First-principles data

| Crystal | System | Functional | Remark | E_vac − E_VBM averaged over both surfaces [eV] | Electron affinity referenced to the mean vacuum level of the two surfaces [eV] | Calculated Eg (counting any surface states) [eV] |
|---|---|---|---|---|---|---|
| m-HfO2 (111) slab in vacuum (P21/c, 5 cation layers) | with 4 × (O replaced by 2 F) on each face per 49 Å² cell | r2SCAN+rVV10 | not checked against measurements; the k-mesh can miss a band edge | 9.99 | 5.30 | 4.7 |